DFT results

crystal; system; theory; remark; ⟨Z*_aa⟩ of Gd [e]; mean gadolinium dynamical effective charge along the b axis [e]; average Born effective charge of Gd along the c axis [e]; ⟨Z*_aa⟩ of Sc [e]; mean scandium dynamical effective charge along the b axis [e]; average Born effective charge of Sc along the c axis [e]
perovskite GdScO3; (001) film at +3% biaxial strain, space group Cc, pseudocubic axes a ≤ b; PBEsol on r2SCAN+rVV10 geometries; not checked against measurements; 3.91; 3.91; 3.90; 3.91; 3.91; 3.98